diffusion of the pair of substitutional Al and a vacancy on Si sites along the Σ11 (113)[1-10] symmetric tilt grain boundary in fluorite NiSi2
functional: DFT-PBEsol
remark: not checked against measurements
segregation energy from the same defect in bulk NiSi2 (negative if bound): -0.73 eV